Calculated properties

We ran optB88-vdW on Ba2SCl2 in P-3m1 and found that its elastic modulus C<sub>33</sub> is 41.73 GPa, its elastic modulus C<sub>44</sub> is 22.54 GPa and its polycrystalline Poisson's ratio ν (Hill average) is 0.314. When CuBS<sub>2</sub> in #122 ((110)-plane biaxial strain: +3%, cell clamped out of plane) is calculated with r2SCAN, the static relative permittivity is 9.6. When TaMoIr<sub>2</sub> in #47 is calculated with r2SCAN, the electronic DOS in a window of about ±0.2 eV centered on the Fermi energy is 0.716 states/eV per atom, the average band velocity magnitude at E<sub>F</sub> is 5.499 10⁵ m/s, the isotropically averaged Drude plasma energy is 7.339 eV and the direction-averaged ρλ is 6.726 10⁻¹⁶ Ω m². We ran r2SCAN on Rh2O3(II)-type Ga<sub>2</sub>O<sub>3</sub> (ε_[001] = +1%, uniaxial) and found that its strain energy per atom is 0.856 meV/atom and its uniaxial stress (tension positive) is 2.894 GPa. We ran HISS on LiPd2In in Fm-3m and found that its theoretical band gap E<sub>g</sub> is 0.00 eV. We ran PBEsol on MgMo<sub>2</sub>Pt<sub>3</sub> in #123 (remark: doubtful: the average over energy may be far from the value at the Fermi level itself, and can even change the other way) and found that its electronic DOS in a window of about ±0.2 eV centered on the Fermi energy is 0.704 states/eV per atom. When AlTeS in #63 (4.5 GPa) is calculated with MACE-MPA-0 (machine-learned potential), the wavenumber of the lowest-lying optical phonon at the Brillouin zone centre (negative if imaginary) is -138.4 cm⁻¹. When Ga<sub>3</sub>AlNAs<sub>3</sub> in #25 is calculated with vdW-DF3-opt1, the electronic DOS in a window of about ±0.2 eV centered on the Fermi energy is 0.034 states/eV per atom. When Cu<sub>2</sub>GaIn<sub>3</sub> in #115 is calculated with GAM, the electronic DOS in a window of about ±0.2 eV centered on the Fermi energy is 0.377 states/eV per atom. When SnGe<sub>3</sub>Si<sub>6</sub> in #119 is calculated with HSE06, the theoretical minimum direct band gap is 0.867 eV and the orientationally averaged effective hole mass (harmonic average) is 0.175 m0. We ran r2SCAN on HgSnS in #31 and found that its bulk modulus is 16 GPa. When Hf<sub>3</sub>ZrS<sub>2</sub> in #164 is calculated with r2SCAN+SOC (remark: doubtful: it includes the strain energy of another functional's geometry), the enthalpy of mixing ΔH<sub>mix</sub> from the P-3m1 end members Zr<sub>2</sub>S and Hf<sub>2</sub>S is 2.784 meV/atom. When Ag<sub>2</sub>HgGeTe<sub>4</sub> in #82 (-1.5% equibiaxial strain in (001)) is calculated with r2SCAN, the length of lattice vector a is 6.325 Å, the cell length c is 12.81 Å, the theoretical density is 6.476 g cm⁻³, the avg. NN distance r<sub>NN</sub> is 2.687 Å, the minimum distance from Ge to its nearest neighbors is 2.622 Å and the distance from germanium to the furthest atom in its first coordination sphere is 2.622 Å. We ran r2SCAN on SrPtGa<sub>3</sub> in #107 (5 GPa) and found that its electronic DOS in a window of about ±0.2 eV centered on the Fermi energy is 0.364 states/eV per atom. We ran LDA on PtPbF<sub>6</sub> in #148 and found that its m<sub>e</sub>* is 1.07 m0. When ZrNbCO in P4/mmm is calculated with HSE06, the theoretical band gap E<sub>g</sub> is 0.00 eV. We ran PBEsol on K<sub>3</sub>RbMg<sub>4</sub>Bi<sub>4</sub> in #107 and found that its bulk modulus is 21 GPa. When BaIn2TeSe3 in C2 is calculated with HSE06, the theoretical density is 5.157 g cm⁻³, the avg. NN distance r<sub>NN</sub> is 2.753 Å, the length of lattice vector a is 6.849 Å, the lattice parameter b is 11.72 Å, the cell length c is 6.654 Å and the angle between the a and c axes of the conventional cell is 118.1 degrees. When Ag<sub>2</sub>CaCl<sub>4</sub> in #12 is calculated with r2SCAN (remark: doubtful), the orientationally averaged effective hole mass (harmonic average) is 1.346 m0. We ran MACE-MPA-0 (machine-learned potential) on Ga<sub>4</sub>AlP<sub>4</sub>Sb in #44 and found that its Hill-averaged shear modulus G<sub>H</sub> is 39.12 GPa, its modulus of elasticity (Hill average) is 99.79 GPa, its polycrystalline Poisson's ratio ν (Hill average) is 0.276, its empirical-model Hv is 5.907 GPa, its polycrystalline longitudinal sound velocity is 5.561 km/s and its aggregate shear-wave velocity V<sub>S</sub> is 3.095 km/s. When Co6Zn3Si2Ge in Cmmm (+2% biaxial strain in the (001) plane) is calculated with OFR2, the mean atomic volume is 11.1 Å3/atom. When full-Heusler TaFe<sub>2</sub>Al (8 GPa) is calculated with PET-MAD-S 1.6+D3(BJ) (machine-learned potential), the lattice thermal conductivity (κ<sub>xx</sub> + κ<sub>yy</sub> + κ<sub>zz</sub>)/3 at 300 K is 47.89 W/m-K and the isotopically pure lattice thermal conductivity κ<sub>pure</sub> at 300 K, averaged over x, y and z is 48.73 W/m-K. When TaCo2Ga in Fm-3m (-2.4% biaxial strain in the (001) plane) is calculated with HSE06, the wavenumber of the lowest-lying optical phonon at the Brillouin zone centre (negative if imaginary) is 171.0 cm⁻¹. When Sr<sub>2</sub>Fe<sub>2</sub>OSe<sub>2</sub>F<sub>2</sub> in #139 (12 GPa) is calculated with MACE-MPA-0 (machine-learned potential), the wavenumber of the lowest-lying optical phonon at the Brillouin zone centre (negative if imaginary) is 84.71 cm⁻¹.